Computed values

When Sr3PbTe4 in Pm-3m is calculated with PET-OMAD-S (machine-learned potential), the elastic-constant Debye temperature T$_{D}$ is 187.6 K. We ran PBEsol on ZnGeO$_{3}$ in R$\bar{3}$c and found that its frequency of the lowest Γ-point optical mode (negative values denote imaginary frequencies) is -124.4 cm⁻¹. We ran PBEsol on rhombohedral TiBaO$_{3}$ in R3m (+3% strain along the [0001] axis, no transverse cell relaxation) (remark: doubtful) and found that its harmonic average of the effective mass of holes over crystal directions is 1.261 m₀. When TaRhAl2 in P4/mmm is calculated with PW91, the basal-plane ρλ is 9.909 10⁻¹⁶ Ω m² and the bulk resistivity × MFP, c direction is 15.52 10⁻¹⁶ Ω m². We ran PBEsol on La$_{3}$ScP$_{4}$ (lanthanum scandium phosphide) in Pm$\bar{3}$m and found that its ΔE$_{f}$ is -1.43 eV per atom. When beta′-AgMg ((110) plane strained biaxially by +2.4%, remaining dimensions unchanged) is calculated with PBEsol, the room-temperature resistivity is 4.5 μΩ cm. In the lab, unstrained AgMg (Pm-3m) shows a resistivity of 4.873 μΩ cm. We ran PBEsol on InAuCuSn intermetallic in P3m1 and found that its frequency of the lowest Γ-point optical mode (negative values denote imaginary frequencies) is 91.91 cm⁻¹, its phonon-limited in-plane resistivity ρ$_{ab}$ at room temperature is 6.777 μΩ cm, its c-axis electron-phonon resistivity at room temperature is 10.89 μΩ cm, its electron-phonon coupling parameter is 0.362 and its electronic mean free path at room temperature is 14.16 nm. When ScAl$_{2}$N$_{3}$ (scandium aluminum nitride) in I$\bar{4}$m2 is calculated with LDA, the ΔE$_{f}$ is -1.76 eV per atom.